First-principles data

compound & symmetry & case & method & remark & result \\
\hline
trigonal Ge$_{5}$SiSn$_{6}$ & P3m1, #156 & biaxial ε$_{∥}$ = -2.4%, (0001) plane & r²SCAN+rVV10 & - & calculated energy gap 0.00 eV \\
SiGe5 & P21/m & - & PBEsol & - & cell volume per atom 22.4 Å3/atom \\
tetragonal Cl$_{6}$Cs$_{2}$GaTl & P4/mmm, #123 & at the lattice parameters of Cs$_{2}$TlInCl$_{6}$ & LAK & - & calculated energy gap 0.00 eV \\
orthorhombic AsCu$_{3}$S$_{4}$ & Pmc2$_{1}$, #26 & - & PBEsol & - & average DOS within approximately ±0.4 eV of the Fermi level 0.614 states/eV per atom; ΔE relative to the Pmn21 configuration 57.91 meV/atom \\
hexagonal MnNiSn & P6$_{3}$/mmc, #194 & - & MACE-MPA-0 (machine-learned potential) & - & elastic stiffness coefficient c$_{44}$ 32.83 GPa; Hill-averaged Poisson ratio 0.364; polycrystalline longitudinal sound velocity 4.271 km s⁻¹; speed of sound (shear waves, polycrystal) 1.977 km s⁻¹; Debye temperature from elastic constants 266.6 K \\
Rb2SnH5F & I4mm & - & optPBE-vdW & - & cell volume per atom 18.0 Å3/atom \\
rhombohedral As$_{8}$AuPt$_{3}$ & R-3, #148 & - & BEEF-vdW & - & average DOS within approximately ±0.4 eV of the Fermi level 0.306 states/eV per atom \\
trigonal C$_{2}$Pb$_{2}$Ta$_{3}$Ti & P3m1, #156 & - & r²SCAN+SOC & - & cell volume per atom 16.1 Å3/atom \\
triclinic C$_{7}$H$_{6}$ClNO$_{2}$ & P-1, #2 & - & TASK & - & calculated direct band gap 4.270 eV \\
trigonal Fe$_{2}$Pt$_{7}$ & P-31m, #162 & uniaxial strain ε = +0.5% along [0001] & PBEsol & - & average DOS within approximately ±0.2 eV of the Fermi level 0.938 states/eV per atom; degree of spin polarisation around E$_{F}$ -23.39 %; max. atomic spin moment m$_{s}$ 3.092 Bohr magnetons; spin-orbit-induced magnetic anisotropy energy (positive for an easy axis) -0.490 meV/atom; magnetocrystalline anisotropy constant K (K > 0 for an easy axis) -5.433 MJ/m³; orbital moment of the most magnetic element 0.079 Bohr magnetons \\
monoclinic ordered Nb$_{0.5}$Ta$_{0.5}$VC$_{2}$ & C2/m, #12 & - & r2SCAN & - & heat of formation -0.62 eV atom⁻¹ \\
rhombohedral CdGaPSe & R3m, #160 & - & PBEsol & - & bulk elastic modulus 65 GPa \\
cubic FeGaMnMo & P-43m, #215 & - & MACE-MPA-0 (machine-learned potential) & - & heat of formation -0.11 eV atom⁻¹ \\
MoMnGaC & P-3m1 & - & HSE06 & doubtful & cell volume per atom 12.7 Å3/atom \\
Hf2AlC & P63/mmc & on the lattice of Ta2AlC & r2SCAN & - & average DOS within approximately ±0.2 eV of the Fermi level 0.346 states/eV per atom; shear modulus (VRH average) 144.1 GPa; Young's modulus E in the Hill approximation 362.2 GPa; elastic stiffness coefficient c$_{11}$ 432.1 GPa; elastic stiffness coefficient c$_{12}$ 139.9 GPa; elastic stiffness coefficient c$_{13}$ 170.4 GPa \\
Ga2In2B2AsSb5 & Pmm2 & at 3 GPa & PBEsol & - & average DOS within approximately ±0.4 eV of the Fermi level 0.073 states/eV per atom \\